First-principles data

Calculations on the neutral Bi vacancy (V_Bi) (site 1 of 3) in Rh-Au-Bi compound RhAu2Bi4 [C2/m] (28-atom cell) with r2SCAN+SOC yield a density of states within about 0.4 eV of the Fermi energy of 0.512 states/eV per atom.

With BLYP, we obtain for the (010) surface of Pb3S2Te [C2/c] (13.0 Å film) an E_vac − E_CBM of 3.55 eV.